First-principles data

## Ti3IrSe6 (space group R-3)
r2SCAN meta-GGA results
remark: metallic, and in good metals electrons carry most of the heat
bulk over shear modulus: 1.49
longitudinal sound speed: 4.69 km/s
transverse sound speed: 2.79 km/s
mean sound speed: 3.09 km/s
Debye temperature: 341 K
minimum lattice thermal conductivity: 0.78 W/(m K)

## MgVCoRu (space group F-43m)
r2SCAN meta-GGA results
remark: metallic, and in good metals electrons carry most of the heat
bulk over shear modulus: 1.73
longitudinal sound speed: 6.22 km/s
transverse sound speed: 3.55 km/s
mean sound speed: 3.95 km/s
Debye temperature: 501 K
minimum lattice thermal conductivity: 1.3 W/(m K)

## RuNi3Si2 (space group Pmc21)
r2SCAN meta-GGA results
remark: metallic, and in good metals electrons carry most of the heat
bulk over shear modulus: 2.75
longitudinal sound speed: 6.56 km/s
transverse sound speed: 3.25 km/s
mean sound speed: 3.65 km/s
Debye temperature: 482 K
minimum lattice thermal conductivity: 1.4 W/(m K)

## Ag3CuBa4 (space group Pmm2)
r2SCAN meta-GGA results
remark: metallic, and in good metals electrons carry most of the heat
bulk over shear modulus: 2.11
longitudinal sound speed: 2.56 km/s
transverse sound speed: 1.38 km/s
mean sound speed: 1.54 km/s
Debye temperature: 140 K
minimum lattice thermal conductivity: 0.27 W/(m K)

## WCoSr2O6 (space group P21/c)
r2SCAN+U results
bulk over shear modulus: 2.29
longitudinal sound speed: 5.88 km/s
transverse sound speed: 3.09 km/s
mean sound speed: 3.45 km/s
Debye temperature: 443 K
minimum lattice thermal conductivity: 1.2 W/(m K)

## Al2NiLu (space group Cmcm)
r2SCAN meta-GGA results
remark: metallic, and in good metals electrons carry most of the heat
bulk over shear modulus: 1.51
longitudinal sound speed: 5.30 km/s
transverse sound speed: 3.14 km/s
mean sound speed: 3.48 km/s
Debye temperature: 405 K
minimum lattice thermal conductivity: 0.98 W/(m K)

## V4CaO10 (space group Pmm2)
r2SCAN+U results
bulk over shear modulus: 1.71
longitudinal sound speed: 5.61 km/s
transverse sound speed: 3.22 km/s
mean sound speed: 3.57 km/s
Debye temperature: 453 K
minimum lattice thermal conductivity: 1.2 W/(m K)

## CaLaIrO6 (space group P-31c)
r2SCAN meta-GGA results
bulk over shear modulus: 2.65
longitudinal sound speed: 5.29 km/s
transverse sound speed: 2.65 km/s
mean sound speed: 2.97 km/s
Debye temperature: 362 K
minimum lattice thermal conductivity: 0.99 W/(m K)

## Sr4Ca3Pt2 (space group C2/m)
r2SCAN meta-GGA results
remark: metallic, and in good metals electrons carry most of the heat
bulk over shear modulus: 2.64
longitudinal sound speed: 2.80 km/s
transverse sound speed: 1.40 km/s
mean sound speed: 1.58 km/s
Debye temperature: 140 K
minimum lattice thermal conductivity: 0.28 W/(m K)

## Al8ZnRh2 (space group C2/m)
r2SCAN meta-GGA results
remark: metallic, and in good metals electrons carry most of the heat
bulk over shear modulus: 1.97
longitudinal sound speed: 6.56 km/s
transverse sound speed: 3.61 km/s
mean sound speed: 4.02 km/s
Debye temperature: 483 K
minimum lattice thermal conductivity: 1.2 W/(m K)

## Rh2ThSi2 (space group I4/mmm)
r2SCAN meta-GGA results
remark: metallic, and in good metals electrons carry most of the heat
bulk over shear modulus: 1.83
longitudinal sound speed: 5.64 km/s
transverse sound speed: 3.17 km/s
mean sound speed: 3.53 km/s
Debye temperature: 408 K
minimum lattice thermal conductivity: 1.0 W/(m K)

## Na3Br2Cl (space group Immm)
r2SCAN+rVV10 results
bulk over shear modulus: 1.66
longitudinal sound speed: 3.93 km/s
transverse sound speed: 2.27 km/s
mean sound speed: 2.52 km/s
Debye temperature: 259 K
minimum lattice thermal conductivity: 0.56 W/(m K)